Simulation summary

monoclinic La-Co-Al compound LaCoAl (space group C2/m) / DFT (PBEsol) / shear modulus: 37 GPa / Young's modulus: 96 GPa
orthorhombic Yb-Pt-Ga-Al compound YbPtGaAl (space group Pnma) / DFT (r2SCAN) / shear modulus: 42 GPa / Young's modulus: 110 GPa
monoclinic Pd-Hg compound Pd<sub>5</sub>Hg (space group Cm) / DFT (LDA) / shear modulus: 50 GPa / Young's modulus: 139 GPa
monoclinic Sc<sub>3</sub>Ti<sub>4</sub>WN<sub>8</sub> (scandium titanium tungsten nitride) (space group Cm) / DFT (r2SCAN) / shear modulus: 167 GPa / Young's modulus: 414 GPa
orthorhombic YZrGe<sub>2</sub> (yttrium zirconium germanide) (space group Amm2) / r2SCAN+rVV10 / shear modulus: 64 GPa / Young's modulus: 161 GPa
monoclinic CuSi<sub>2</sub>O<sub>5</sub> (space group P2<sub>1</sub>/c) / r2SCAN+U+rVV10 / shear modulus: 50 GPa / Young's modulus: 125 GPa
Pt2AuAl (space group P4/mmm) / DFT (r2SCAN) / shear modulus: 55 GPa / Young's modulus: 152 GPa
monoclinic Mg<sub>3</sub>Be<sub>4</sub>Te<sub>7</sub> (magnesium beryllium telluride) (space group C2) / DFT (r2SCAN) / shear modulus: 25 GPa / Young's modulus: 64 GPa
orthorhombic Pb<sub>2</sub>InTe<sub>2</sub>I (space group Cmcm) / r2SCAN+rVV10 / shear modulus: 12 GPa / Young's modulus: 31 GPa
trigonal vanadium(V) oxide (space group P3<sub>1</sub>12) / DFT (r2SCAN) / shear modulus: 19 GPa / Young's modulus: 52 GPa
monoclinic tantalum (space group P2/m) / DFT (PBEsol) / shear modulus: 57 GPa / Young's modulus: 156 GPa; vs lab value: Ta (Im-3m): Young's modulus 186 GPa (bulk); Ta (bcc, Im-3m): shear modulus 69.2 GPa
rhombohedral CrTiN<sub>2</sub> (chromium titanium nitride) (space group R-3m) / DFT (r2SCAN) / shear modulus: 193 GPa / Young's modulus: 472 GPa
cubic Ca-La-Ni compound CaLaNi<sub>4</sub> (space group F-43m) / DFT (r2SCAN) / shear modulus: 35 GPa / Young's modulus: 95 GPa
orthorhombic ZnAlPS (space group Pmn2<sub>1</sub>) / DFT (r2SCAN) / shear modulus: 43 GPa / Young's modulus: 109 GPa
Gd3BiO6 (space group P-3m1) / DFT (r2SCAN) / shear modulus: 40 GPa / Young's modulus: 109 GPa
trigonal HgW<sub>2</sub>Se<sub>2</sub>S<sub>2</sub> (space group P-3m1) / DFT (r2SCAN) / shear modulus: 22 GPa / Young's modulus: 56 GPa
MnFe3N4 (space group P-43m) / DFT (r2SCAN) / shear modulus: 54 GPa / Young's modulus: 145 GPa
CoGa(BO3)2 (space group R-3) / DFT (r2SCAN) / shear modulus: 135 GPa / Young's modulus: 338 GPa
Co3Ni2Cu (space group P4/mmm) / DFT (r2SCAN) / shear modulus: 93 GPa / Young's modulus: 243 GPa
Ba6Mg2Sb2Te5 (space group R-3m) / r2SCAN+rVV10 / shear modulus: 21 GPa / Young's modulus: 53 GPa
rhombohedral NaCa<sub>3</sub>Zr<sub>4</sub>N<sub>8</sub> (sodium calcium zirconium nitride) (space group R-3m) / DFT (r2SCAN) / shear modulus: 112 GPa / Young's modulus: 273 GPa
AgCu4Ho (space group F-43m, cubic) / DFT (r2SCAN) / shear modulus: 44 GPa / Young's modulus: 117 GPa
EuGa18B5ON23 (space group P1) / DFT (r2SCAN) / shear modulus: 105 GPa / Young's modulus: 267 GPa
rhombohedral BeAl<sub>2</sub>C<sub>2</sub> (beryllium aluminum carbide) (space group R3m) / DFT (r2SCAN) / shear modulus: 130 GPa / Young's modulus: 313 GPa